DFT results

Crystal, Symmetry, Case, Theory, Remark, E_surf [J m-2]
tetragonal V₈Mo (101) surface, I4/mmm, 8.5-Å-thick slab, DFT-HSE06, doubtful: it includes the strain energy of another functional's geometry, 2.7
rhombohedral lead metastannate (112̄0) surface, R3̄c, 8.7-Å-thick slab, DFT-PBEsol, -, 1.1
tetragonal MgSc₃Ir₂ (110) surface, P4/mmm, 4.4-Å-thick slab, PET-MAD-S 1.6 (machine-learned potential), -, 1.4
orthorhombic Ir₅RhAl₆ (010) surface, Cmmm, 6.3-Å-thick slab, BLYP, doubtful: it includes the strain energy of another functional's geometry, 1.3
monoclinic SrAg₃Ga₂ (110) surface, C2/m, 12.4-Å-thick slab, DFT-HSE06, doubtful: it includes the strain energy of another functional's geometry, 0.8
monoclinic NbCrTe₅ (100) surface, P2₁/m, 8.8-Å-thick slab, HISS, doubtful: it includes the strain energy of another functional's geometry, 0.8
InAl2As2Sb, I-4m2, "(100) surface, 10.6 Å film", optB86b-vdW, doubtful: it includes the strain energy of another functional's geometry, 0.7
La2PAs, P4/mmm, "(110) surface, 6.0 Å film", PET-OMat-S (machine-learned potential), -, 0.5
GaBP2, P3m1, "(11-20) surface, 5.2 Å film", PET-OMat-S+D3(BJ) (machine-learned potential), -, 0.9
orthorhombic RbSr₂TaO₅ (010) surface, Immm, 6.2-Å-thick slab, SevenNet-0 (machine-learned potential), -, 0.8
rhombohedral Sc₆TaO₁₂ (112̄0) surface, R3̄, 9.2-Å-thick slab, r2SCAN+rVV10, "doubtful: the cells may differ in a second way, such as a distortion that only some of them made, so their differences needn't come from the stated change", 1.3
orthorhombic PtSiS (100) surface, Pca2₁, 5.8-Å-thick slab, WC, doubtful: it includes the strain energy of another functional's geometry, 0.8
orthorhombic Cu₂SiS₃ (010) surface, Fdd2, 11.0-Å-thick slab, r2SCAN+D3(BJ)-ATM, doubtful: it includes the strain energy of another functional's geometry, 0.6
tetragonal Sc₃Rh₂Ag (110) surface, P4/mmm, 9.0-Å-thick slab, DFT-PBEsol, -, 1.5
tetragonal Mg₂Pt₄Pd₂B (101) surface, I4/mmm, 9.3-Å-thick slab, PET-OMAD-S (machine-learned potential), -, 1.6
tetragonal La₃Ag₂Zn (110) surface, P4/mmm, 10.6-Å-thick slab, PET-MAD-S 1.6 (machine-learned potential), -, 0.8
monoclinic Ca₂Hf₃O₈ (100) surface, C2/m, 10.5-Å-thick slab, MACE-MPA-0 (machine-learned potential), -, 0.8
rhombohedral La₂PTe (112̄0) surface, R3m, 17.0-Å-thick slab, BEEF-vdW, doubtful: it includes the strain energy of another functional's geometry, 0.9
NiCu2Al2, Cm, "(010) surface, 5.3 Å film", DFT-PBEsol, -, 1.9
tetragonal TiVAs (101) surface, P4/nmm, 9.5-Å-thick slab, DFT (LDA), doubtful: it includes the strain energy of another functional's geometry, 2.6
AgGa2AsSe2, I-4m2, "(100) surface, 6.0 Å film", DFT-PBEsol, -, 0.5
hexagonal Ni₃InBi (112̄0) surface, P6̄m2, 4.3-Å-thick slab, DFT-r2SCAN, -, 0.8
tetragonal Hf₃Si₂ (101) surface, P4/mbm, 6.4-Å-thick slab, DFT-HSE06, doubtful: it includes the strain energy of another functional's geometry, 2.5
Zr2TiN, Immm, "(100) surface, 4.9 Å film", r2SCAN+SOC, doubtful: it includes the strain energy of another functional's geometry, 2.3
Y6BS5, C2/m, "(010) surface, 11.6 Å film", DFT-PBEsol, -, 1.1
Y3Ru2Zn, P4/mmm, "(110) surface, 4.8 Å film", BEEF-vdW, doubtful: it includes the strain energy of another functional's geometry, 1.3
hexagonal Ca₂MgRh₃ (101̄0) surface, P6₃/mmc, 14.2-Å-thick slab, DFT-PBEsol, -, 1.3
rhombohedral LaYBiTe (112̄0) surface, R3m, 6.7-Å-thick slab, DFT-r2SCAN, -, 0.9
monoclinic potassium nitrite (001) surface, P2₁/c, 10.1-Å-thick slab, DFT-r2SCAN, -, 0.1
tetragonal Hf₂In₅ (100) surface, P4/mbm, 10.2-Å-thick slab, DFT-HSE06, doubtful: it includes the strain energy of another functional's geometry, 1.2
ε-Cu₃Sn (001) surface, Pmmn, 14.3-Å-thick slab, DFT-r2SCAN, -, 0.9
tetragonal TiNb₂As (100) surface, I4̄, 10.2-Å-thick slab, DFT-HSE06, doubtful: it includes the strain energy of another functional's geometry, 2.3